Computed values

SrCa3MgIn3 in R3m (R3m order with 50% unlike pairs) was studied in DFT-PBEsol, where its density of states within about 0.4 eV of the Fermi level equals 0.537 states/eV per atom.

Within r²SCAN+rVV10, HfTi3CN2 in P1 is found to have a density of states within about 0.4 eV of the Fermi level of 0.337 states/eV per atom.

Within r²SCAN+rVV10, Mo₃S₈Ta in No. 44 (in the unit cell of TaMo₃Se₈) is found to have a density of states within about 0.4 eV of the Fermi level of 0.242 states/eV per atom.

InBi2Te4 in R-3m (R-3m order with 20% unlike pairs) was studied in v2-sregTM, where its density of states within about 0.4 eV of the Fermi level equals 0.316 states/eV per atom.

Within TM, Pt₃S₃SeTe₄Ti in No. 8 ((100) plane strained biaxially by +1.6%) is found to have a density of states within about 0.4 eV of the Fermi level of 0.303 states/eV per atom.

Within r²SCAN+rVV10, La₅Pb₃Zn in No. 193 (+1.6% biaxial strain parallel to (0001), zero out-of-plane strain) is found to have a density of states within about 0.4 eV of the Fermi level of 1.019 states/eV per atom, an energy relative to the unstrained cell of 7.095 meV/atom and a mean in-plane stress, positive in tension of 2.147 GPa.

Within DFT (r2SCAN), Mo₃S₆Te₂Ti in No. 156 is found to have a density of states within about 0.4 eV of the Fermi level of 0.220 states/eV per atom.

Zr8SiC3 in R-3m (at 12 GPa) was studied in MS2, where its density of states within about 0.4 eV of the Fermi level equals 0.530 states/eV per atom.

Within DFT-PBEsol, Nb4TiC3 in P63/mmc is found to have a density of states within about 0.4 eV of the Fermi level of 0.667 states/eV per atom.

GdLiMg₂ in No. 139 (in the unit cell of Mg₂GdAg) was studied in PBEsol+SOC, where its density of states within about 0.4 eV of the Fermi level equals 1.024 states/eV per atom, its largest spin moment on one atom equals 6.939 μB and its largest orbital moment on one atom, in size equals 0.063 μB.

Hf₄NiPd₇Sn₄ in No. 215 was studied in hybrid DFT (HSE06), where its density of states within about 0.4 eV of the Fermi level equals 0.286 states/eV per atom.

AgMgTe₄Zn₂ in No. 40 (in the unit cell of MgAgZn₂Se₄) was studied in DFT (r2SCAN), where its density of states within about 0.4 eV of the Fermi level equals 0.270 states/eV per atom, its shear modulus (Hill average) equals 19.28 GPa, its Young's modulus (Hill average) equals 52.97 GPa, its Poisson's ratio (Hill average) equals 0.374, its longitudinal speed of sound in a polycrystal equals 3.813 km/s and its transverse speed of sound in a polycrystal equals 1.713 km/s.

Ge₄Ir in No. 152 ((0001) plane strained biaxially by -4.5%) was studied in hybrid DFT (HSE06), where its density of states within about 0.4 eV of the Fermi level equals 0.201 states/eV per atom, its energy relative to the unstrained cell equals 59.51 meV/atom and its mean in-plane stress, positive in tension equals -13.03 GPa.

Fe₄MnNi₂Pt₄Ru in No. 99 was studied in DFT-PBEsol, where its density of states within about 0.4 eV of the Fermi level equals 1.035 states/eV per atom, its spin polarisation near the Fermi level equals -21.61 % and its largest spin moment on one atom equals 3.341 μB.

Within hybrid DFT (HSE06), Se₃SiYb₄ in No. 13 (remark: doubtful) is found to have a density of states within about 0.4 eV of the Fermi level of 0.620 states/eV per atom.

Mo₂Se₁₂Y₅ in No. 12 was studied in DFT-PBEsol, where its density of states within about 0.4 eV of the Fermi level equals 0.368 states/eV per atom.

BiLa₄Mg₄O₂P₃ in No. 38 was studied in optB86b-vdW, where its density of states within about 0.4 eV of the Fermi level equals 0.484 states/eV per atom.

Within HISS, Au₂Nb₃V in No. 6 is found to have a density of states within about 0.4 eV of the Fermi level of 0.480 states/eV per atom.

Within hybrid DFT (HSE06), Ba₂Ni₃P₈Pt in No. 115 is found to have a density of states within about 0.4 eV of the Fermi level of 0.261 states/eV per atom.

Within DFT (r2SCAN), Mo₄NbV in No. 11 ((001) plane strained biaxially by +1.2%) is found to have a density of states within about 0.4 eV of the Fermi level of 0.561 states/eV per atom, an energy relative to the unstrained cell of 4.974 meV/atom and a mean in-plane stress, positive in tension of 4.386 GPa.

Y8C2BiP3 in Amm2 was studied in BEEF-vdW, where its density of states within about 0.4 eV of the Fermi level equals 0.693 states/eV per atom.

Within MS2, C₂H₆Cu in No. 14 is found to have a density of states within about 0.4 eV of the Fermi level of 0.087 states/eV per atom.

Within LDA (VWN), Mg6RhPt5 in Cmmm (-4.5% uniaxial strain along [010], other dimensions held) is found to have a density of states within about 0.4 eV of the Fermi level of 0.239 states/eV per atom.

Within BEEF-vdW, Co₇Mo₂Nb₄ in No. 160 ((0001) plane strained biaxially by +3.6%) is found to have a density of states within about 0.4 eV of the Fermi level of 1.263 states/eV per atom, a spin polarisation near the Fermi level of -9.76 % and a largest spin moment on one atom of 1.453 μB.